When the recoil ejection of SiF from the surface of Si(100)-(2×1), with one Cl on each dimer atom, then modified (Cl replaced by F: 3.4 per nm²) (kick along the outward normal to the group SiF as a whole, which has 3 Si-Si bonds to the surface and whose Si lies 1.93 Å below the highest atom, 1.18 nm² cell at 0 K, one trajectory after a recoil of 8.091 eV) is calculated with r2SCAN molecular dynamics, the SiF center-of-mass kinetic energy along the surface normal at 9.19 fs is 7.09 eV, the SiF center-of-mass kinetic energy along the surface normal at 19.33 fs is 4.93 eV, the SiF center-of-mass kinetic energy along the surface normal at 31.72 fs is 2.92 eV, the SiF center-of-mass kinetic energy along the surface normal at 47.55 fs is 2.16 eV, the SiF center-of-mass kinetic energy along the surface normal at 66.97 fs is 1.64 eV and the SiF center-of-mass kinetic energy along the surface normal at 85.9 fs is 1.18 eV.